DFT results

When anticotunnite Cs₂Se is calculated with vdW-DF-cx, the volume is 42.4 Å3/atom.